NbAu2RbS4 (space group I222)
functional: r²SCAN+rVV10
density: 5.53 g/cm³
energy above competing phases: 62 meV/atom
cohesive energy: 4.22 eV/atom